HfS2SeTeV, sheet | r²SCAN+rVV10 (remark: doubtful: it includes the strain energy of another functional's geometry) | energy of mixing from HfVS2Te2 and HfVS2Se2 as such sheets 0.940 meV/atom